Simulation summary

BiIn2O8Ta in Cmmm, orthorhombic, temperature: 300 K / DFT (r2SCAN) / median mean free path of heat carriers: 32 nm / thermal-conductivity-weighted median phonon group velocity: 2.9 km/s / median relaxation time τ of the heat carriers: 9.7 ps
Cu2Ga2SeTe3 in C2, monoclinic / r2SCAN+rVV10 and r2SCAN / largest thickness-shear coupling k²: 0.2 % / maximum clamped-film piezoelectric constant e31,f: 0.12 C/m2 / maximum energy harvesting figure of merit: 0.1 GPa